- CoNi (P-6m2, #187): r²SCAN energy of formation 0.01 eV per atom
- La2HfO4 (Pbam, #55): r²SCAN energy of formation -3.37 eV per atom
- Sb4Si2Te13 (P2, #3), non-spin-polarized: r2SCAN+rVV10 energy of formation -0.07 eV per atom
- LaTaN2S (P4mm): r2SCAN+D4 energy of formation -1.74 eV per atom
- Pd4S (P-421c): r²SCAN energy of formation -0.22 eV per atom [measured: formation enthalpy = -67 kJ/mol (298 K)]
- Ba3CaSi2O8 (P-3m1, #164): r²SCAN energy of formation -3.29 eV per atom
- MoMn4OsZn2C (Pmmm, #47): revTPSS energy of formation 0.04 eV per atom
- VRh (I41/amd, #141): r²SCAN energy of formation -0.34 eV per atom
- MgCoPdO3 (R3m, #160): r2SCAN+U energy of formation -1.55 eV per atom
- Yb2MoN4 (Pnma, #62): r²SCAN energy of formation -1.18 eV per atom
- Sc2SnSe5 (C2/c): r2SCAN+rVV10 energy of formation -1.29 eV per atom
- Mo3Ge2 (P321): r²SCAN energy of formation 0.02 eV per atom
- Sc2Te2Se (C2/m, #12): r2SCAN+rVV10 energy of formation -1.61 eV per atom
- SrNiHf2O6 (P212121, #19): r2SCAN+U energy of formation -3.22 eV per atom
- Ba4MnFeNbSbO12 (P42mc, #105): r²SCAN energy of formation -2.64 eV per atom
- Au2GaSi2 (R-3m, #166), non-spin-polarized: r²SCAN energy of formation 0.10 eV per atom
- Ta2VO7 (Cmmm): r2SCAN+U+rVV10 energy of formation -2.87 eV per atom
- ScVAsSe2 (C2/m, #12): r2SCAN+rVV10 energy of formation -1.19 eV per atom
- Ru5B2 (P-6m2, #187): r²SCAN energy of formation -0.16 eV per atom
- SrZr2VN5 (I4/mcm): r²SCAN energy of formation -1.42 eV per atom
- Co2Hf2NbN5 (P1, #1): r²SCAN energy of formation -1.09 eV per atom
- VO (Pmmn): r²SCAN energy of formation -2.23 eV per atom [measured: VO (face-centred cubic, Fm-3m): formation enthalpy = -431.8 kJ/mol, or -2.238 eV/atom (298 K)]
- CuMoF5 (C2/c, #15): HSE energy of formation -2.22 eV per atom
- LaMnRhO4 (P-1, #2): r2SCAN+U energy of formation -2.31 eV per atom